DFT results

Formula	Functional	Remark	Result
1L-MoS2/1L-MgPSe3	r2SCAN+rVV10	-	binding energy per unit area 14.47 meV Å⁻²; interlayer distance d 3.599 Å; interface dipole Δ 0.078 eV
CaF2(110) grown on Rb2S(110)	r2SCAN+rVV10	-	interface separation energy 0.79 J m⁻²; minimum interfacial distance 2.72 Å; interface dipole Δ 0.02 eV
LaC2 contact on c-BN(110)	r2SCAN with HSE06 band edges	this method failed its lab check	n-type SBH 1.97 eV; p-type SBH 3.81 eV
SmRh(110) grown on BAs(110)	r2SCAN+rVV10	-	minimum interfacial distance 2.31 Å; interface dipole Δ -1.16 eV
AuBr(001) grown on La2O2Se(01-11)	r2SCAN+rVV10	-	interface separation energy 0.31 J m⁻²; minimum interfacial distance 3.16 Å; interface dipole Δ -0.05 eV
RhSi contact on CdTe(110)	r2SCAN	-	interface energy 1.36 J m⁻²
W contact on 3C-SiC(110)	r2SCAN	-	interface energy 2.74 J m⁻²
Si0.2Ge0.8O2/GaN	r2SCAN with hybrid band edges	a learned potential made the glass	hole injection barrier 2.588 eV